First-principles data

Ge5Si9 (Imm2)
functional: SevenNet-l3i5 (machine-learned potential)
bulk elastic modulus: 82 GPa